Calculated properties

We ran SevenNet-0 (machine-learned potential) on a (11-20)-oriented SnPb4S2Se3 surface [R-3m] (6.4 Å film) and found that its surface energy is 0.36 J/m².